Simulation summary

Calculations on an O atom (bonded to 2 In and 1 Ga; 2.82 Å from the defect) at an O vacancy (charge +2; the missing O was bonded to 1 In, 1 Ga and 1 Zn; nearest metals In at 1.7 Å, Zn at 2.1 Å, Zn at 3.0 Å, Ga at 3.1 Å and Ga at 3.4 Å) in amorphous InGaZnO4 with LAK on r2SCAN geometries (remark: such values missed their lab check; a learned potential made the glass; includes a lasting rearrangement of the glass) yield a nuclear quadrupole coupling constant C_Q of ¹⁷O of 2.55 MHz.
With LAK on r2SCAN geometries, we obtain for an O atom (bonded to 4 In; 2.94 Å from the defect) at an O vacancy holding one H (charge -1; as H on metal; the missing O was bonded to 4 In; nearest metals In at 1.7 Å, In at 1.9 Å, In at 2.2 Å, In at 3.1 Å and In at 3.7 Å) in non-crystalline In–Ga–Zn oxide with [In]:[Ga]:[Zn] = 10:1:1 (remark: such values missed their lab check; a learned potential made the glass; it may ionize in a larger cell; metals trap two of the electrons, and in HSE06 such forms are almost never as stable as charge +1) a nuclear quadrupole coupling constant C_Q of ¹⁷O of -2.64 MHz.
Calculations on an O atom (bonded to 3 In and 1 Zn; 2.91 Å from the defect) at an O vacancy (charge +2; the missing O was bonded to 2 In and 1 Zn; nearest metals Zn at 2.0 Å, In at 2.3 Å, In at 2.6 Å, Ga at 3.2 Å and Zn at 3.3 Å) in amorphous In-Ga-Zn oxide (In:Ga:Zn = 3:1:2) with LAK on r2SCAN geometries (remark: such values missed their lab check; a learned potential made the glass) yield a nuclear quadrupole coupling constant C_Q of ¹⁷O of -1.96 MHz.
With HSE06 on r2SCAN geometries, we obtain for an O atom (bonded to 1 In and 3 Zn; 3.48 Å from the defect) at an O vacancy (charge 0; the missing O was bonded to 4 Zn; nearest metals Zn at 1.5 Å, Zn at 1.8 Å, Zn at 1.9 Å, Zn at 3.2 Å and Zn at 3.3 Å) in amorphous In-Ga-Zn oxide (In:Ga:Zn = 1:1:4) (remark: such values missed their lab check; a learned potential made the glass) a nuclear quadrupole coupling constant C_Q of ¹⁷O of 3.25 MHz.